1. MoO2Cl2 adsorption complex on OH-covered amorphous HfO2, with 6.7 OH groups/nm², molecular adsorption, coverage 0.84 nm⁻²: r2SCAN+rVV10 (remark: one small patch, and a learned potential made the glass) shortest bond from adsorbate Mo to surface O 2.07 Å, shortest bond from adsorbate O to surface Hf 2.21 Å, shortest hydrogen bond (O-H···O, from the surface's H to the acceptor) 1.99 Å, largest change in Mo-Cl bond length on adsorption 0.212 Å, largest change in Mo-O bond length on adsorption 0.077 Å
2. MoO2Cl2 on TiN(111) with θ(O) = 1 ML in the next N lattice positions and θ(H) = 1/3 ML on top of the O, molecular adsorption, coverage 1.08 nm⁻²: r2SCAN+rVV10 (remark: an idealized termination) shortest bond from adsorbate Mo to surface O 2.75 Å, shortest hydrogen bond (O-H···O, from the surface's H to the acceptor) 1.49 Å, largest change in Mo-Cl bond length on adsorption 0.080 Å, largest change in Mo-O bond length on adsorption 0.052 Å
3. Mo(NtBu)2(NMe2)2 adsorbed on W(110), with half a layer of O in threefold hollows (2×1), molecular adsorption, coverage 0.59 nm⁻²: r2SCAN+rVV10 shortest bond from adsorbate Mo to surface O 2.27 Å, shortest bond from adsorbate N to surface W 2.33 Å, largest change in Mo-N bond length on adsorption 0.213 Å, largest change in C-N bond length on adsorption 0.039 Å
4. MoCl5 on p(2×2)-O/Ru(0001), 0.25 ML O in hcp hollows, molecular adsorption, coverage 0.99 nm⁻²: vdW-DF2 (remark: at best metastable, as a reacted form is lower in r2SCAN+rVV10) shortest bond from adsorbate Mo to surface O 2.10 Å
5. MoOCl4 on amorphous Si2N2O with NH2, OH and NH surface densities of 1.7, 3.4 and 3.4 nm⁻², molecular adsorption, coverage 0.85 nm⁻²: r2SCAN+rVV10 (remark: the gap nearly closes, so it's sensitive to the cell and method; one small patch, and a learned potential made the glass; the surface is metastable, as it has a lower form) shortest bond from adsorbate Mo to surface O 2.41 Å, shortest hydrogen bond (N-H···Cl, from the surface's H to the acceptor) 2.48 Å, largest change in Mo-Cl bond length on adsorption 0.063 Å, largest change in Mo-O bond length on adsorption 0.001 Å
6. MoCl5/α-MoO3(010) adsorption system, bare surface, molecular adsorption, coverage 0.77 nm⁻²: r2SCAN+rVV10 (remark: the gap nearly closes, so it's sensitive to the cell and method) shortest bond from adsorbate Mo to surface O 2.12 Å, largest change in Mo-Cl bond length on adsorption 0.065 Å
7. Mo(NMe2)4 adsorbed on dried amorphous SiO2, with strained, exposed Si and 1.4 free OH per nm², molecular adsorption, coverage 0.69 nm⁻²: r2SCAN+rVV10 (remark: the program warned about an electronic state; not fully relaxed; one small patch, and a learned potential made the glass; the surface is metastable, as it has a lower form; at best metastable, as a reacted form is lower in r2SCAN+rVV10) shortest bond from adsorbate Mo to surface O 2.07 Å, shortest bond from adsorbate N to surface Si 1.83 Å, largest change in Mo-N bond length on adsorption 0.310 Å, largest change in C-N bond length on adsorption 0.031 Å, largest change in C-H bond length on adsorption -0.010 Å
8. MoCl5 adsorbed on Ir(111), with a quarter layer of O in fcc hollows (2×2), coverage 0.98 per nm², intact: rev-vdW-DF2 (remark: at best metastable, as a reacted form is lower in r2SCAN+rVV10; a bond of the surface opens) shortest bond from adsorbate Mo to surface O 1.77 Å
9. MoO2Cl2 adsorbed on bare monoclinic WO3(001), coverage 0.92 per nm², intact: r2SCAN+rVV10 shortest bond from adsorbate Mo to surface O 2.22 Å, shortest bond from adsorbate O to surface W 2.21 Å, largest change in Mo-O bond length on adsorption 0.070 Å, largest change in Mo-Cl bond length on adsorption 0.044 Å
10. Mo(C6H6)2 adsorbed on bare RuO2(110), coverage 0.85 per nm², intact: rev-vdW-DF2 (remark: partly dissociated, with a bond stretched by over 18%; at best metastable, as a reacted form is lower in r2SCAN+rVV10) shortest bond from adsorbate Mo to surface O 1.84 Å